Simulation summary

We ran r2SCAN+rVV10 on a single N adatom on Cu(100) and found that its shortest distance to an Cu atom at the most stable adsorption site is 1.89 angstrom, its height h at the preferred adsorption site, above the top atom of the clean surface is 0.45 angstrom, its Bader charge q in the most favorable site is -1.18 e and its magnitude of the adatom's Hirshfeld magnetic moment (spin only) at the lowest-energy site is 0.00 μ_B.